First-principles data

a free-standing (010) film of 2 cation layers cut from monoclinic (P21/c) Hf0.5Zr0.5O2, Hf and Zr in alternate planes, bare by r2SCAN+rVV10 (remark: not checked against measurements; it may have no barrier to the lower form; only metastable) → layer-averaged bond length for cation layer 1 (layer 1 at the face with the higher vacuum level) 2.074 Å, layer-averaged bond length for cation layer 2 (layer 1 at the face with the higher vacuum level) 2.037 Å
freestanding (001)-oriented HfO2 thin film 8 cation layers thick, cut from the ferroelectric orthorhombic Pca2_1 phase, polar axis: c, cell area: 26 Å², H2O uptake: 2 per face per cell, face labels: as-cut polarization by r2SCAN+rVV10 (remark: not checked against measurements; the film left that phase as it relaxed, and what it became depends on the search) → average nearest-neighbour bond length in cation plane 1 starting from the polarisation's positive face 2.116 Å, average nearest-neighbour bond length in cation plane 2 starting from the polarisation's positive face 2.111 Å, average nearest-neighbour bond length in cation plane 3 starting from the polarisation's positive face 2.110 Å, average nearest-neighbour bond length in cation plane 4 starting from the polarisation's positive face 2.109 Å, average nearest-neighbour bond length in cation plane 5 starting from the polarisation's positive face 2.109 Å, average nearest-neighbour bond length in cation plane 6 starting from the polarisation's positive face 2.109 Å
vacuum-separated ZrO2 (010) slab containing 6 cation planes and constructed from the antipolar orthorhombic structure (space group Pbca), indices in the a, b, c = 10.1, 5.3, 5.1 Å setting, adsorbate-free by r2SCAN+rVV10 (remark: not checked against measurements) → average bond length in cation layer 1 from the surface (averaged over both surfaces) 2.061 Å, average bond length in cation layer 2 from the surface (averaged over both surfaces) 2.141 Å, average bond length in cation layer 3 from the surface (averaged over both surfaces) 2.149 Å